Simulation summary

Within PBEsol on HSE06 geometries, B substituting for Mg complexed with N substituting for O in rock-salt MgO (charge +1, spin 1/2, about Cs symmetry, nucleus: O with 1 B at 1.41 Å and 4 Mg at 2.16 to 2.25 Å, 2.44 Å from the atom with the most spin, mean of 2 alike) (remark: this charge is never the stable one) is found to have an isotropic hyperfine parameter a for ¹⁷O of -1.75 MHz, an axial component of the ¹⁷O hyperfine tensor, (A∥ − A_iso)/2 of -5.92 MHz, a nuclear quadrupole coupling constant of ¹⁷O of -3.69 MHz and a local spin population from Voronoi analysis of 0.032 electrons.

Within HSE06, F on O's site next to a vacancy of Ge in alpha-quartz GeO2 (P3121) (charge 0, spin 1/2, about C1 symmetry, nucleus: O with 1 Ge at 1.77 Å, with the most spin) is found to have an isotropic hyperfine parameter a for ¹⁷O of -36.6 MHz, an axial component of the ¹⁷O hyperfine tensor, (A∥ − A_iso)/2 of -138 MHz, a nuclear quadrupole coupling constant of ¹⁷O of -14.8 MHz, a η_Q of 0.87, a local spin population from Voronoi analysis of 0.958 electrons and a l = 0 projected spin population in the atom's PAW sphere of 0.012 electrons.

Si substituting for Hf complexed with an O self-interstitial in o-HfO2 (Pca21, #29) (charge +1, spin 1/2, about C1 symmetry, nucleus: O with 1 Si at 1.89 Å and 2 Hf at 2.09 to 2.17 Å, 2.39 Å from the atom with the most spin) was studied in PBEsol on HSE06 geometries (remark: the electron may be partly the host's own), where its isotropic hyperfine parameter a for ¹⁷O equals -3.93 MHz, its axial component of the ¹⁷O hyperfine tensor, (A∥ − A_iso)/2 equals -10.5 MHz, its nuclear quadrupole coupling constant of ¹⁷O equals -3.00 MHz and its local spin population from Voronoi analysis equals 0.065 electrons.

Ga substituting for Al complexed with Si substituting for Al in theta-Al2O3 (C2/m, #12) (charge 0, spin 1/2, on the Al site with 4 O at a mean 1.77 Å and the Al site with 4 O at a mean 1.77 Å, about C1 symmetry, nucleus: O with 1 Si at 1.66 Å, 1 Al at 1.80 Å and 1 Ga at 1.95 Å, 1.66 Å from the atom with the most spin) was studied in PBEsol on HSE06 geometries (remark: this charge is never the stable one), where its isotropic hyperfine parameter a for ¹⁷O equals -196 MHz, its axial component of the ¹⁷O hyperfine tensor, (A∥ − A_iso)/2 equals -18.7 MHz, its nuclear quadrupole coupling constant of ¹⁷O equals 4.24 MHz and its local spin population from Voronoi analysis equals 0.127 electrons.

Rh on Ti's site in rutile TiO2 (P42/mnm) (charge 0, spin 1/2, about C2h symmetry, nucleus: O with 3 Ti at 1.94 to 1.98 Å, 4.08 Å from the atom with the most spin, mean of 4 alike, the lower in isotropic coupling's size of 2 such) was studied in r2SCAN on HSE06 geometries (remark: in a test radical the isotropic part was over 25% off the all-electron value), where its isotropic hyperfine parameter a for ¹⁷O equals -0.75 MHz and its axial component of the ¹⁷O hyperfine tensor, (A∥ − A_iso)/2 equals -0.74 MHz.

Ni substituting for Si in sinoite (Si2N2O) (charge -1, spin 3/2, about C1 symmetry, nucleus: O with 1 Si at 1.59 Å and 1 Ni at 1.78 Å, 1.78 Å from the atom with the most spin) was studied in r2SCAN on HSE06 geometries (remark: in a test radical the isotropic part was over 25% off the all-electron value), where its isotropic hyperfine parameter a for ¹⁷O equals -28.3 MHz and its axial component of the ¹⁷O hyperfine tensor, (A∥ − A_iso)/2 equals -5.55 MHz.

Re on Si's site in alpha-quartz SiO2 (P3221) (charge +2, spin 1/2, about C2 symmetry, nucleus: O with 1 Si at 1.73 Å and 1 Re at 1.77 Å, 1.77 Å from the atom with the most spin, mean of 2 alike) was studied in HSE06, where its isotropic hyperfine parameter a for ¹⁷O equals -6.65 MHz, its axial component of the ¹⁷O hyperfine tensor, (A∥ − A_iso)/2 equals -18.3 MHz, its nuclear quadrupole coupling constant of ¹⁷O equals -4.50 MHz, its η_Q equals 0.51, its local spin population from Voronoi analysis equals 0.095 electrons and its l = 0 projected spin population in the atom's PAW sphere equals 0.001 electrons.

Within PBEsol on HSE06 geometries, Nb substituting for Zr complexed with the F interstitial in m-ZrO2 (charge +1, spin 1/2, about C1 symmetry, nucleus: O with 1 F at 2.11 Å, 3 Zr at 2.20 to 2.25 Å and 1 O at 2.25 Å, with the most spin) (remark: a lower, rearranged state exists) is found to have an isotropic hyperfine parameter a for ¹⁷O of -40.2 MHz, an axial component of the ¹⁷O hyperfine tensor, (A∥ − A_iso)/2 of -95.3 MHz, a nuclear quadrupole coupling constant of ¹⁷O of -8.96 MHz and a local spin population from Voronoi analysis of 0.606 electrons.